DFT results

ordered Hf₀.₅Zr₀.₅O₂ [Pc], Sr substitutional on Hf paired with a Ta substitutional on Hf, compositionally ordered alloy
functional: HSE06
remark: the host may rearrange around Sr_Hf–Ta_Hf(+1)
Eb (energy cost of separating the pair) for Sr_{Hf}⁰ + Ta_{Hf}⁺¹ ⇌ (Sr_{Hf}-Ta_{Hf})⁺¹: 0.26 eV